Computed values

When the Zn interstitial (Zn_i) in zinc-blende BN (neutral charge state) is calculated with HSE06 (remark: from a small supercell, whose images affect the defect strongly), the on-site IFC of Zn (softest axis) is 25.4 eV/Å², the middle eigenvalue of the on-site force-constant matrix of Zn is 32.1 eV/Å² and the maximum principal value of the onsite force-constant tensor Φii of the zinc atom is 35.0 eV/Å².